DFT results

According to mTASK, CdHg₃S₄ [Pm3̄m] (remark: doubtful) has an extinction coefficient κ (λ = 589 nm) of 0.218.

At the DFT-HSE06 level, a neutral Sc vacancy (site 2 of 2) in Sc3S4 [I4/mmm] (35-atom cell) shows a density of electronic states g(E) within roughly 0.4 eV on either side of the Fermi level of 0.139 states/eV per atom.

According to DFT-r2SCAN, the (100) surface of Ag2H2F5 [Immm] (5.3 Å film) has a work function φ of 6.92 eV.

At the DFT-PBEsol level, the (112̄0) surface plane of Mo₂Ru₃Ni [P3m1] (5.4 Å film) shows a density of electronic states g(E) within roughly 0.2 eV on either side of the Fermi level of 1.253 states/eV per atom.

At the DFT-HSE06 level, a neutral Sc-on-Au antisite (8-fold site) in Sc4Au3In [R-3m] (32-atom cell, from the pure elements) (remark: doubtful: it includes the strain energy of another functional's geometry) shows a defect formation energy of 2.45 eV.

At the r2SCAN+SOC level, Zr₄CO [Pnc2] shows a density of electronic states g(E) within roughly 0.4 eV on either side of the Fermi level of 0.681 states/eV per atom.

At the DFT-HSE06 level, a neutral Ge-on-Cu antisite defect (Ge_{Cu}) (4-fold site) in La₂Cu₃PtGe₄ [P4̄m2] (30-atom cell) shows a density of electronic states g(E) within roughly 0.4 eV on either side of the Fermi level of 0.280 states/eV per atom.

According to PET-OMAD-S (machine-learned potential), the (100) surface of Pd6CuAl2 [Fmmm] (6.0 Å film) has an E_surf of 1.71 J m-2.